We ran r2SCAN+D3(BJ) on InGaN2 (Cm) (-3% uniaxial strain along [001]) and found that its directional harmonic mean hole mass ⟨1/mh*⟩⁻¹ is 0.263 m₀.
We ran DFT (PBEsol) on Zn₅SSe₄ (R3m, #160) (ε_biax = +1% in the (0001) plane, all other strains zero) and found that its directional harmonic mean hole mass ⟨1/mh*⟩⁻¹ is 0.244 m₀ and its ΔE vs. the undeformed cell is 1.455 meV/atom.
We ran DFT (r2SCAN) on CdZn2Se3 (P3m1) (+1.5% uniaxial strain along [11-20]) and found that its directional harmonic mean hole mass ⟨1/mh*⟩⁻¹ is 0.365 m₀, its ΔE vs. the undeformed cell is 1.039 meV/atom and its σ (uniaxial, tension positive) is 0.896 GPa.
We ran PBE+D3 on Zn₃S₂Se (P3m1, #156) and found that its directional harmonic mean hole mass ⟨1/mh*⟩⁻¹ is 0.322 m₀.
We ran PBE+D3(BJ) on In₄Se₃S (R3m, #160) (2 GPa) and found that its directional harmonic mean hole mass ⟨1/mh*⟩⁻¹ is 0.104 m₀.
When weberite-type TaY₃O₇ (C222₁, #20) (+2% [010] uniaxial strain) is calculated with optB88-vdW, the directional harmonic mean hole mass ⟨1/mh*⟩⁻¹ is 1.829 m₀.
When hafnium silicate (Pmma, #51) is calculated with DFT (PBE) (remark: doubtful), the directional harmonic mean hole mass ⟨1/mh*⟩⁻¹ is 1.517 m₀.
We ran DFT (PBE) on TaAg₂AsO₆ (R3̄, #148) and found that its directional harmonic mean hole mass ⟨1/mh*⟩⁻¹ is 1.880 m₀.